Computed values

Crystal, Symmetry, System, Theory, Result
Hf3ZrNb2N6, P-6m2, -, MS-PBEl, average volume per atom 11.3 Å³/atom
BaCa, Pmmn, fixed BaSr cell, HSE12s, DOS within ~0.2 eV of E_F 1.044 states/eV per atom; average Fermi velocity 2.431 10⁵ m/s